Calculated properties

a free-standing (001) film of 6 cation layers cut from polar orthorhombic (Pca21) ZrO2 (polar axis c, 1×2 cell, with 2 × (OH⁻ added on the positive face and H⁺ added on the negative face), doped with 2 Nd for Zr and 1 O vacancy per 53 Å² cell, dopants in the middle layers) was studied in r2SCAN+rVV10 (remark: not checked against measurements), where its mean effective coordination number of Nd equals 6.0, its mean bond length of Nd equals 2.345 Å, its mean Bader charge of Nd equals 2.14 e, its shortest distance from Nd to Nd equals 3.53 Å, its shortest distance from Nd to O vacancy equals 1.85 Å and its mean change in the bond vectors far from the dopants equals 0.15 Å.
Within HSE06, a C interstitial complexed with a substitutional Sn dopant (C_i–Sn_C) in cubic diamond (carbon) (charge-state-specific ground-state geometry) (remark: depends on the cell's size) is found to have a change in formation energy at a hydrostatic volume change of -1.5% (charge -1, Fermi level at the valence band top) of 1200 meV, a change in formation energy at a hydrostatic volume change of +1.5% (charge -1, Fermi level at the valence band top) of -1170 meV, a change in formation energy at -2% biaxial strain in the (001) plane in the most favourable orientation (charge -1, Fermi level at the valence band top) of 1805 meV, a change in formation energy at +2% biaxial strain in the (001) plane in the most favourable orientation (charge -1, Fermi level at the valence band top) of -3403 meV, a change in formation energy at -1% strain under uniaxial stress along [110] in the most favourable orientation (charge -1, Fermi level at the valence band top) of 369 meV and a change in formation energy at +1% strain under uniaxial stress along [110] in the most favourable orientation (charge -1, Fermi level at the valence band top) of -928 meV.
Na in solid solution in TiC (titanium carbide) [Fm-3m] (Δμi ≤ 0 and vacancy E_f ≥ 0 as the only bounds on the rich limits, no limits from other compounds) was studied in r²SCAN (remark: not checked against measurements), where its equilibrium activation energy of diffusion as an interstitial, from its most stable site (Ti-rich) equals 3.87 eV and its equilibrium activation energy of diffusion as an interstitial, from its most stable site (C-rich) equals 4.67 eV.
Within HSE06, F on the O site complexed with Ca on the Al site (FO–CaAl) in α-alumina (charge -1, spin 1/2, about C1 symmetry, nucleus: O with 4 Al at 1.86 to 1.99 Å, 1.88 Å from the atom with the most spin) (remark: this charge is never the stable one) is found to have a net p spin on the atom (in its PAW sphere) of 0.026 electrons.
Antisite Zn on the Ga sublattice complexed with Sn on the Ga site (ZnGa–SnGa) in InGaZnO4 (IGZO) [P2/m] (Ga and Zn ordered in rows, charge +1, spin 1/2, about C1 symmetry, nucleus: Sn with 5 O at 1.97 to 2.06 Å, part of the defect, 4.03 Å from the atom with the most spin) was studied in r2SCAN on HSE06 geometries, where its net spin on the atom (in its Voronoi cell) equals -0.001 electrons.
Sr-Ti co-doped h-BN-like GaN (25% Sr, 25% Ti of cation sites), constrained to be planar (zero stress, one Ga24Sr12Ti12N48 special quasirandom structure (SQS)) was studied in r2SCAN+rVV10 (remark: not checked against measurements), where its lattice constant a equals 3.568 Å and its lattice constant c equals 4.847 Å.
Within PBEsol, Al diffusion along the Mo Σ13(510)[001] symmetric tilt GB (bcc) (remark: the same calculation in r2SCAN missed its lab check) is found to have an activation energy including any defect formation (along [001]) of 2.60 eV and an activation energy including any defect formation (along [1-50]) of 4.33 eV.
Within HSE06, substitutional Si at the B site with an adjacent H adatom in a freestanding h-BN monolayer (remark: such sites, shapes and spins missed their lab check) is found to have a net spin moment (charge +1) of 1 μB, a distance from the Si atom to its nearest neighbour, N (charge +1) of 1.68 Å, a Bader charge of the Si atom (charge +1) of 2.37 e, a distance from the H atom to its nearest neighbour, N (charge +1) of 1.02 Å, a Bader charge of the H atom (charge +1) of 0.43 e and a net spin moment (charge 0) of 0.0 μB.
B at an interstitial site (B_i) in zircon (ZrSiO4) (lowest-energy structure on the migration pathway) was studied in r²SCAN (remark: a rival form or path lies close; not checked against measurements), where its relaxation volume (charge -1, Fermi level at the valence band top) equals 14.1 Å³ and its relaxation volume (charge -1, Fermi level at the conduction band bottom) equals 9.7 Å³.
Within RPBE//r2SCAN+rVV10, the removal of one surface atom as NH3(g) on non-crystalline Si2N2O with surface densities of 1.7 NH2, 3.4 OH and 3.4 NH per nm², after adsorbing 6.8 HF per nm² (1.18 nm² supercell) (remark: not checked against measurements; a rebuilt layer, which a real surface needn't reach; an upper bound; one patch of a glass that a learned potential made; the starting surface has a lower form) is found to have a removal energy (at the easiest site found, with any ligands taken from the surface) of 0.26 eV.
The band of the antisymmetric Hf-O stretch of O bonded to three Hf and Mo (mixed with the symmetric Mo-F stretch of F bonded to Hf and Mo; the 2nd highest in wavenumber of 3 such; one mode per cell) at the reacting site after the step O-MoF5* + H2O → O-MoF4(OH)* + HF (earlier: MoF6 binds at O-H and loses F as HF) on (-111) facet of monoclinic HfO2 hydroxylated to 2.3 terminal and 2.3 bridging OH sites per nm² (1.3 nm² surface cell) was studied in rev-vdW-DF2 (remark: other bonds also changed, which the equation doesn't show; the product may have lower forms), where its mean length of the stretching bonds equals 2.261 Å.
Within r²SCAN, H interstitial near the amorphous HfO2/amorphous Al2O3 interface (site in a-Al2O3 at 1.1 Å from interface no. 1, bound to 1 O in the +1 state and to 1 Al plus 1 Hf in the -1 state) (remark: one site in one model; a metastable level in HSE06; its depth differs with its charge; the same calculation in HSE06 missed its lab check) is found to have a transition level above valence band of amorphous HfO2 (+1/0) of 4.29 eV.
F at an interstitial site (F_i) in N2TaTi [I41/amd] (F in another low-energy site, 2×Ti + 1×Ta + 4×N coordination, host N moved off the lattice sites, 0.78 Å away from the nearest ideal N site) was studied in PBEsol on rescaled r2SCAN geometries (remark: not checked against measurements; the real crystal is probably full of vacancies, unlike this ideal one), where its relative energy (above r2SCAN's most stable site, which has F next to 1 Ti and 2 Ta and 4 N, host N displaced off the lattice sites; without zero-point energy) equals -0.06 eV.
Within LC-ωPBE-D3(BJ)/SMD//B3LYP-D4, the aqueous cleavage of the Si-O bond of Si(OSiH3)(OH)2-OSiH3 (a cluster model of SiO2) by HF2⁻ (1 further explicit water, etchant at 1 mol/L, associative path) (remark: this method missed its lab check; the change with temperature is unreliable; with so few waters the barrier may be far off) is found to have a log10 of the Eyring rate per bond in s⁻¹ (80 °C, 1 mol/L of etchant) of 4.2.
gaseous Ni(CO)3(SMe2) (name: tricarbonyl(dimethyl sulfide)nickel) was studied in G0W0@ωB97X-D3(BJ)//ωB97X-D3(BJ) (remark: not checked against measurements), where its binding energy of occupied level 7 (counted from the highest, with levels of like energy grouped) equals 13.5 eV, its binding energy of occupied level 8 (counted from the highest, with levels of like energy grouped) equals 14.3 eV, its binding energy of occupied level 9 (counted from the highest, with levels of like energy grouped) equals 14.9 eV, its binding energy of occupied level 10 (counted from the highest, with levels of like energy grouped) equals 15.2 eV, its binding energy of occupied level 11 (counted from the highest, with levels of like energy grouped) equals 15.5 eV and its binding energy of occupied level 12 (counted from the highest, with levels of like energy grouped) equals 15.5 eV.
Within harmonic transition-state theory on optB88-vdW//rev-vdW-DF2, the reaction Cu(hfac)2* → Cu(CF3C(O)CC(CF3)O)(hfac)* + H* on Al-terminated θ-CuAl2(001) precovered with 10.9 H per nm² (1.83 nm² cell, hfac: hexafluoroacetylacetonate) (remark: the same calculation in rev-vdW-DF2 missed its lab check on clean surfaces' barriers; the barrier may be too high, as the path starts above the reactants' lowest state; the surface itself rearranges; the layer rearranges into a higher form than its reference, and a lower one may exist; a lower path, on which other bonds change too, may exist; may be too fast, as any rise to the separated fragments isn't counted; further bonds break past the saddle) is found to have a log10 of the reaction probability per collision from the gas (300 °C, if the layer doesn't block it) of 0.0.
Within PBE0-D3(BJ)//ωB97X-D3(BJ), an intermediate in the gas-phase ligand metathesis ReF6 + BCl3 → ReClF5 + BCl2F (spin doublet, holding both the reactant bond and the product bond) (remark: not checked against measurements; strong spin-orbit coupling is left out) is found to have an enthalpy at 298 K relative to the separated reactants of 50.0 kJ/mol.
Within r2SCAN+rVV10, a short-circuited IrAl/KNbO3/IrAl (001) heterostructure with Ir-terminated IrAl and with KNbO3 in the tetragonal P4mm phase (film of 16 cation layers, bottom termination NbO2, top termination KO, CsCl-structure IrAl electrodes matched to the film lattice, ideal abrupt interfaces, single-domain, P directed away from the bottom interface, planes numbered from the bottom interface) (remark: not checked against measurements; the electrode is strained by up to 6.1%) is found to have a mean cation Bader charge in cation plane 13 of 2.85 e, a mean cation Bader charge in cation plane 14 of 0.83 e, a mean cation Bader charge in cation plane 15 of 2.78 e and a mean cation Bader charge in cation plane 16 of 0.78 e.
Within RPBE//r2SCAN+rVV10, the reaction Sr* + 2 F* + NH3(g) → Sr vacancy + SrF(NH2)(g) + HF(g) at a top Sr atom (originally bonded to 7 F) on SrF2(111) (1.29 nm² cell) (remark: r2SCAN+rVV10 missed its lab check on which materials etch) is found to have an overall reaction energy per atom removed of 6.69 eV.
An O atom (bonded to 1 In, 1 Ga and 1 Zn; 3.61 Å from the defect) at interstitial H (charge +1; as a hydroxyl; nearest metals Ga at 2.2 Å, Zn at 2.4 Å, Ga at 2.7 Å, In at 2.8 Å and In at 2.9 Å) in a-In–Ga–Zn–O with cation ratio In:Ga:Zn = 1:4:1 was studied in r²SCAN (remark: such values missed their lab check; a learned potential made the glass), where its quadrupole coupling C_Q of ¹⁷O equals 5.01 MHz and its field-gradient asymmetry η equals 0.36.
H at an interstitial site in amorphous In-Ga-Zn oxide (In:Ga:Zn = 1:1:2 at. ratio) (N = 162 atoms, sample 1) was studied in HSE06 (relaxed in HSE06) (remark: a learned potential made the glass; not checked against measurements; the RPA puts such levels lower in energy), where its transition level below conduction band (+1/-1, between each charge's most stable site) equals -0.47 eV.
Within r²SCAN, an excess Y atom in non-crystalline WSi2 (relaxed from the largest voids, site-averaged) (remark: not checked against measurements; a learned potential made the glass) is found to have a solution energy (against bulk Y) of -1.15 eV.
Within DD-RSH-CAM, Pt on the Al site (PtAl) in ordered Ga0.75Al0.25P [P-43m] (alloy with an ordered atomic arrangement) is found to have a highest stable charge of 1 e.
Within PBE0-D3(BJ)//ωB97X-D3(BJ), the formation of CpNiH and Si(CH2CHCH2)(CH3)3 from CpNi(allyl) and SiH(CH3)3 by gas-phase ligand exchange (remark: not checked against measurements) is found to have an activation enthalpy at 298 K (from separated reactants, triplet path) of 106.6 kJ/mol.